Computed values

β-Si3N4(0001) with 6.0 NH2 and 6.0 NH per nm², band of the antisymmetric N-H stretch of NH2 bonded to Si (one mode per cell) at the reacting site before the step N-H* + N-Hf(NH2)3* → (N)2Hf(NH2)2* + NH3 (earlier: HfCl4 binds at N-H and loses Cl as HCl, then NH3 replaces the grafted group's Cl with NH2, releasing HCl (three times)), 1.5 nm² cell
functional: rev-vdW-DF2
remark: not checked against measurements
IIR per cell (E ⊥ surface): 0.4 km/mol